DFT results

- In₂Ga₂S₃Se in No. 160, neutral Se vacancy defect (Vac_{Se}), vs. pure elements, 32 atoms/cell: SevenNet-0+D3(BJ) (machine-learned potential) (remark: doubtful) E_form 2.34 eV
- Zr₃Ti₃Ge₂Si in No. 157, neutral Ti vacancy defect (Vac_{Ti}), vs. pure elements, 27 atoms/cell: DFT (PBEsol) E_form 3.20 eV